Calculated properties

* Cu2InBSe4 in I-4, #82, carriers: holes, per-atom: 0.1: DFT (PBEsol) superconducting Tc at 0.1 holes/atom 0.4 K, superconducting transition temperature from anisotropic theory with 0.1 holes per atom 0.6 K, electron-phonon coupling constant λ at a doping of 0.1 holes per atom 0.38, logarithmic average phonon frequency ω_log at 0.1 holes per atom 14.5 meV